Computed values

the aqueous cleavage of the Si-N bond of SiH2(NH2)-NHSiH3 (a cluster model of hydrogen-rich nitride or polysilazane) by HF, 3 further explicit waters, etchant at 1 mol/L, associative path by PBE0-D3(BJ)/SMD//B3LYP-D4 (remark: this method missed its lab check; in ωB97M-V/SMD it lies below a neighboring minimum, so is no barrier from that side) => Gibbs free energy of TS3 (Si-N bond cleavage) relative to the separated reactants at 25 °C -39.0 kJ/mol
the aqueous cleavage of the Ga-P bond of Ga(OH)2(H2O)-PH2 (a cluster model of GaP) by acetic acid, 3 further explicit waters, etchant at 1 mol/L, a path on which the metal first binds the new group by ωB97M-V/C-PCM//B3LYP-D4 (remark: this method missed its lab check; in ωB97M-V/SMD it lies below a neighboring minimum, so is no barrier from that side; includes the metal's uptake of water; the metal may hold too few waters) => Gibbs free energy of TS3 (Ga-P bond cleavage) relative to the separated reactants at 25 °C -12.8 kJ/mol
breaking of the silicon-silicon bond in Si(SiH3)F2-SiH3 (a molecular model of silicon) by HF under aqueous conditions, 6 extra explicit H2O, [etchant] = 1 M, associative pathway by PBE0-D3(BJ)/SMD//B3LYP-D4 (remark: this method missed its lab check; in ωB97M-V/SMD it lies below a neighboring minimum, so is no barrier from that side) => ΔG(separated reactants → TS3) at 25 °C with 2 H transfers in TS3 66.7 kJ/mol
Si nitride Si-N bond cleavage by HF + H3O⁺ (Si(NHSiH3)2F-NHSiH3 cluster, water as solvent), extra explicit H2O: 3, etchant: 1 mol/L, preassociated, mechanism: associative by PBE0-D3(BJ)/SMD//B3LYP-D4 (remark: this method missed its lab check) => ΔG(isolated reactants → TS3) at 25 °C with the Si-O bond forming in TS3 -3.6 kJ/mol, ΔG of adduct intermediate IM4 with respect to the separate reactants at 25 °C -40.7 kJ/mol, ΔG of the fifth intermediate (adduct) vs. separated reactants at 25 °C -27.5 kJ/mol, ΔG(TS5) vs. separated reactants (2 H transfers, 25 °C) -22.3 kJ/mol, free energy of the sixth intermediate, an adduct, with respect to the isolated reactants at 25 °C -66.6 kJ/mol, G(TS6, Si-N breaking) − G(separated reactants) at 25 °C -27.9 kJ/mol
aqueous reaction Si(NH2)2(OH)-NHSiH3 + H2PO4⁻ (Si–N scission, SiN_x cluster model), 3 extra explicit H2O, [etchant] = 1 M, associative pathway by LC-ωPBE-D3(BJ)/SMD//B3LYP-D4 (remark: this method missed its lab check; the vibrations don't confirm a saddle) => Gibbs free energy of TS3 (Si-N bond cleavage) relative to the separated reactants at 25 °C -1.7 kJ/mol
reaction in which two HF molecules split the Si–O bond of Si(CH3)(OH)2–OSiH3 (a cluster model of a low-dielectric-constant organosilicate) in water, extra explicit H2O: 3, etchant: 1 mol/L, preassociated, mechanism: associative by r2SCAN-D4/SMD//B3LYP-D4 (remark: this method missed its lab check; in ωB97M-V/SMD it lies below a neighboring minimum, so is no barrier from that side) => Gibbs free energy of TS3 (Si-O bond cleavage) relative to the separated reactants at 25 °C 45.1 kJ/mol
aqueous cleavage of the Si-O bond of Si(OH)3-OC2H5 (a cluster model of deposited SiO2) by HF2⁻, 3 extra explicit H2O, [etchant] = 1 M, associative pathway by ωB97M-V/SMD//B3LYP-D4 (remark: this method missed its lab check; in ωB97M-V/SMD it lies below a neighboring minimum, so is no barrier from that side) => Gibbs free energy of TS3 (Si-O bond cleavage) relative to the separated reactants at 25 °C 19.2 kJ/mol
HBr-mediated Ga–As bond scission in the GaAs model cluster GaCl2(H2O)-AsH2 in water, pathway with the new ligand coordinating to the metal first, 3 additional explicit waters, preformed etchant complex at 1 mol/L by r2SCAN-D4/SMD//B3LYP-D4 (remark: this method missed its lab check; in ωB97M-V/SMD it lies below a neighboring minimum, so is no barrier from that side; includes the metal's uptake of water; the metal may hold too few waters) => Gibbs free energy of TS3 (Ga-As bond cleavage) relative to the separated reactants at 25 °C 10.1 kJ/mol
aqueous reaction SiH(OH)2-NHSiH3 + OH⁻ (Si–N scission, SiN_x cluster model), 3 extra explicit H2O, [etchant] = 1 M, associative pathway by LC-ωPBE-D3(BJ)/SMD//B3LYP-D4 (remark: this method missed its lab check; in ωB97M-V/SMD it lies below a neighboring minimum, so is no barrier from that side) => Gibbs free energy of TS3 (Si-N bond cleavage) relative to the separated reactants at 25 °C 39.0 kJ/mol
NH4⁺-assisted Si–O cleavage by aqueous HF2⁻ in the Si(OH)F2-OSi(OH)3 model of SiO2, extra explicit H2O: 3, etchant: 1 mol/L, preassociated, mechanism: associative by ωB97M-V/SMD//B3LYP-D4 (remark: this method missed its lab check; in ωB97M-V/SMD it lies below a neighboring minimum, so is no barrier from that side) => G_rel of the 3rd TS (H transfer, T = 25 °C, zero at separated reactants) -6.8 kJ/mol
Al–N bond-breaking reaction with two HF in aqueous etching of AlN, modeled by the Al(OH)2(H2O)-NHAl(OH)2(H2O) cluster, pathway with the new ligand coordinating to the metal first, 3 additional explicit waters, preformed etchant complex at 1 mol/L by ωB97M-V/SMD//B3LYP-D4 (remark: this method missed its lab check; no saddle was found, so a constrained structure stands in for it; includes the metal's uptake of water; the metal may hold too few waters; forms with a further bridge, which can be much lower, were left out) => Gibbs free energy of TS3 (Al-N bond cleavage) relative to the separated reactants at 25 °C -42.8 kJ/mol
HF-mediated Si–O bond scission in the SiO2 model cluster Si(OH)3-OSiH3 in water, 1 further explicit water, etchant at 1 mol/L, associative path by r2SCAN-D4/SMD//B3LYP-D4 (remark: this method missed its lab check; in ωB97M-V/SMD it lies below a neighboring minimum, so is no barrier from that side) => Gibbs free energy of TS3 (Si-O bond cleavage) relative to the separated reactants at 25 °C 32.1 kJ/mol
neutral aqueous hydrolysis of Si(OSiH3)2Cl–OSiH3 (a cluster mimicking SiO2) at the Si–O bond, 3 additional explicit water molecules, pure water, associative mechanism by PBE0-D3(BJ)/SMD//B3LYP-D4 (remark: this method missed its lab check; in ωB97M-V/SMD it lies below a neighboring minimum, so is no barrier from that side) => G_rel of the 3rd TS (H transfer, T = 25 °C, zero at separated reactants) 55.6 kJ/mol
the aqueous cleavage of the Ga-As bond of Ga(OH)2(H2O)-AsH2 (a cluster model of GaAs) by H3PO4, 2 further explicit waters, etchant at 1 mol/L, a path on which the metal first binds the new group by PBE0-D3(BJ)/SMD//B3LYP-D4 (remark: this method missed its lab check; in ωB97M-V/SMD it lies below a neighboring minimum, so is no barrier from that side; includes the metal's uptake of water; the metal may hold too few waters) => Gibbs free energy of TS3 (Ga-As bond cleavage) relative to the separated reactants at 25 °C -7.5 kJ/mol
aqueous oxidation of the Si-P bond of SiH2(OH)-PH2 (a cluster model of phosphorus-doped silicon) by peracetic acid, 1 M etchant, +3 explicit H2O, multi-step oxidation by PBE0-D3(BJ)/SMD//B3LYP-D4 (remark: this method missed its lab check; no saddle was found, so a constrained structure stands in for it) => G(TS3, Si-O breaking + H transfer) − G(separated reactants) at 25 °C -275.3 kJ/mol
aqueous cleavage of the Ga-O bond of Ga(OH)2(H2O)-OIn(OH)2(H2O) (a cluster model of an oxide of In, Ga, Zn or Sn, such as IGZO or ITO) by HF2⁻, 1 M etchant, 3 more waters treated explicitly, bond from the metal to the incoming group forms first by PBE0-D3(BJ)/SMD//B3LYP-D4 (remark: this method missed its lab check; no saddle was found, so a constrained structure stands in for it; includes the metal's uptake of water; the metal may hold too few waters; forms with a further bridge, which can be much lower, were left out) => Gibbs free energy of TS3 (Ga-O bond cleavage) relative to the separated reactants at 25 °C -27.5 kJ/mol
aqueous Si–N bond cleavage in Si(NH2)2F-NH2 (Si3N4 cluster model) by H2O with the assistance of H3PO4, 3 extra explicit H2O, [etchant] = 1 M, associative pathway by PBE0-D3(BJ)/SMD//B3LYP-D4 (remark: this method missed its lab check) => ΔG(separated reactants → TS3) at 25 °C with 2 H transfers in TS3 -47.5 kJ/mol, ΔG of adduct intermediate IM4 with respect to the separate reactants at 25 °C -52.1 kJ/mol, Gibbs energy of the fourth transition state relative to the separated reactants (Si-O forms and H transfer, 25 °C) -23.7 kJ/mol, ΔG of the fifth intermediate (adduct) vs. separated reactants at 25 °C -105.3 kJ/mol, ΔG(TS5, Si-N breaking) at 25 °C relative to separated reactants -61.4 kJ/mol, G(product complex) − G(separated reactants) at 25 °C -110.0 kJ/mol
breaking of the silicon-silicon bond in Si(SiH3)F2-SiH3 (a molecular model of silicon) by NH3 under aqueous conditions, 3 extra explicit H2O, [etchant] = 1 M, associative pathway by r2SCAN-D4/SMD//B3LYP-D4 (remark: this method missed its lab check; in ωB97M-V/SMD it lies below a neighboring minimum, so is no barrier from that side) => ΔG(separated reactants → TS3) at 25 °C with 2 H transfers in TS3 68.5 kJ/mol
aqueous reaction Si(NH2)3-NHSiH3 + OH⁻ (Si–N scission, SiN_x cluster model), 3 extra explicit H2O, [etchant] = 1 M, associative pathway by PBE0-D3(BJ)/SMD//B3LYP-D4 (remark: this method missed its lab check; in ωB97M-V/SMD it lies below a neighboring minimum, so is no barrier from that side) => Gibbs free energy of TS3 (Si-N bond cleavage) relative to the separated reactants at 25 °C 67.7 kJ/mol
HF-mediated Si–O bond scission in the SiO2 model cluster Si(OH)F2-OSi(OH)3 in water, 3 extra explicit H2O, [etchant] = 1 M, associative pathway by PBE0-D3(BJ)/SMD//B3LYP-D4 (remark: this method missed its lab check; in ωB97M-V/SMD it lies below a neighboring minimum, so is no barrier from that side) => Gibbs free energy of TS3 (Si-O bond cleavage) relative to the separated reactants at 25 °C 31.5 kJ/mol
aqueous cleavage of the B-N bond of B(OH)2-NHBH2 (a cluster model of boron nitride) by HF2⁻, 3 extra explicit H2O, [etchant] = 1 M, associative pathway by PBE0-D3(BJ)/SMD//B3LYP-D4 (remark: this method missed its lab check; in ωB97M-V/SMD it lies below a neighboring minimum, so is no barrier from that side) => Gibbs free energy of TS3 (B-N bond cleavage) relative to the separated reactants at 25 °C 62.0 kJ/mol
aqueous cleavage of the Sn-O bond of Sn(CH3)(OH)2-OSn(OH)2CH3 (a cluster model of a tin-oxo resist) by two HF, pathway with the new ligand coordinating to the metal first, 3 additional explicit waters, preformed etchant complex at 1 mol/L by r2SCAN-D4/SMD//B3LYP-D4 (remark: this method missed its lab check; no saddle was found, so a constrained structure stands in for it; includes the metal's uptake of water; the metal may hold too few waters; forms with a further bridge, which can be much lower, were left out) => ΔG(isolated reactants → TS3) at 25 °C with the Sn-F bond forming in TS3 -28.9 kJ/mol
the aqueous cleavage of the Nb-N bond of NbO(OH)2-NHNbO(OH)2 (a cluster model of the oxidised surface of a nitride of Nb) by HF2⁻, 3 further explicit waters, etchant at 1 mol/L, a path on which the metal first binds the new group by LC-ωPBE-D3(BJ)/SMD//B3LYP-D4 (remark: this method missed its lab check; no saddle was found, so a constrained structure stands in for it; includes the metal's uptake of water; the metal may hold too few waters; forms with a further bridge, which can be much lower, were left out) => Gibbs free energy of TS3 (Nb-N bond cleavage) relative to the separated reactants at 25 °C -77.6 kJ/mol
HF-mediated Si–Ge bond scission in the SiGe model cluster Si(OH)3-GeH3 in water, 3 extra explicit H2O, [etchant] = 1 M, associative pathway by r2SCAN-D4/SMD//B3LYP-D4 (remark: this method missed its lab check; in ωB97M-V/SMD it lies below a neighboring minimum, so is no barrier from that side) => G_rel of the 3rd TS (H transfer, T = 25 °C, zero at separated reactants) 15.7 kJ/mol
SiH(SiH3)2-SiH3 + OH⁻ + N(CH3)4⁺ (aqueous Si–Si cleavage, Si cluster model), extra explicit H2O: 3, etchant: 1 mol/L, preassociated, mechanism: associative by ωB97M-V/SMD//B3LYP-D4 (remark: this method missed its lab check; in ωB97M-V/SMD it lies below a neighboring minimum, so is no barrier from that side) => G_rel of the 3rd TS (H transfer, T = 25 °C, zero at separated reactants) 37.1 kJ/mol
Si(OSiH3)2(OH)-NHSiH3 + OH⁻ reaction in water (Si–N cleavage, silicon oxynitride cluster model), 3 extra explicit H2O, [etchant] = 1 M, associative pathway by LC-ωPBE-D3(BJ)/SMD//B3LYP-D4 (remark: this method missed its lab check; in ωB97M-V/SMD it lies below a neighboring minimum, so is no barrier from that side) => G(TS3, Si-N breaking + H transfer) − G(separated reactants) at 25 °C 28.9 kJ/mol
combined attack of HF and H3O⁺ on BF2–OSi(OH)3 with B–O bond rupture in water (molecular model of borosilicate glass), extra explicit H2O: 3, etchant: 1 mol/L, preassociated, mechanism: associative by PBE0-D3(BJ)/SMD//B3LYP-D4 (remark: this method missed its lab check; no saddle was found, so a constrained structure stands in for it) => Gibbs free energy of TS3 (B-O bond cleavage) relative to the separated reactants at 25 °C 40.0 kJ/mol
the aqueous oxidation of the Ga-P bond of Ga(OH)2(H2O)-PH2 (a cluster model of GaP) by H2O2, 3 further explicit waters, etchant at 1 mol/L, multistep oxidation by LC-ωPBE-D3(BJ)/SMD//B3LYP-D4 (remark: this method missed its lab check; in ωB97M-V/SMD it lies below a neighboring minimum, so is no barrier from that side; includes the metal's uptake of water; the metal may hold too few waters) => Gibbs free energy of TS3 (Ga-P bond cleavage) relative to the separated reactants at 25 °C -313.6 kJ/mol
the aqueous cleavage of the Si-Ge bond of Si(SiH3)2(OH)-GeH3 (a cluster model of SiGe) by HF, 3 further explicit waters, etchant at 1 mol/L, associative path by ωB97M-V/C-PCM//B3LYP-D4 (remark: this method missed its lab check; in ωB97M-V/SMD it lies below a neighboring minimum, so is no barrier from that side) => ΔG(separated reactants → TS3) at 25 °C with 2 H transfers in TS3 65.7 kJ/mol
reaction of Si(NHSiH3)2(NH2)-NHSiH3 (SiN cluster model) with liquid water to break the Si-N bond, 3 additional explicit water molecules, pure water, associative mechanism by LC-ωPBE-D3(BJ)/SMD//B3LYP-D4 (remark: this method missed its lab check; in ωB97M-V/SMD it lies below a neighboring minimum, so is no barrier from that side) => Gibbs free energy of TS3 (Si-N bond cleavage) relative to the separated reactants at 25 °C 21.6 kJ/mol
aqueous reaction Si(NHSiH3)2(OH)-NHSiH3 + OH⁻ (Si–N scission, SiN_x cluster model), 3 extra explicit H2O, [etchant] = 1 M, associative pathway by ωB97M-V/C-PCM//B3LYP-D4 (remark: this method missed its lab check; in ωB97M-V/SMD it lies below a neighboring minimum, so is no barrier from that side) => Gibbs free energy of TS3 (Si-N bond cleavage) relative to the separated reactants at 25 °C 44.4 kJ/mol
HCl-mediated Ga–P bond scission in the GaP model cluster Ga(OH)2(H2O)-PH2 in water, pathway with the new ligand coordinating to the metal first, 3 additional explicit waters, preformed etchant complex at 1 mol/L by ωB97M-V/SMD//B3LYP-D4 (remark: this method missed its lab check; in ωB97M-V/SMD it lies below a neighboring minimum, so is no barrier from that side; includes the metal's uptake of water; the metal may hold too few waters) => Gibbs free energy of TS3 (Ga-P bond cleavage) relative to the separated reactants at 25 °C -37.3 kJ/mol